Computed values

a Si dangling bond (backed by two Si and one Ge) with B in place of the Si near the interface of SiO2 on Si0.5Ge0.5(001) strained to Si, 0.8 Å into the Si0.5Ge0.5 from interface 2; HISS (remark: one site in one model; shallow levels aren't counted); stable charge with the Fermi level at the VBM of Si0.5Ge0.5 0.00 e; stable charge with the Fermi level at the CBM of Si0.5Ge0.5 -1 e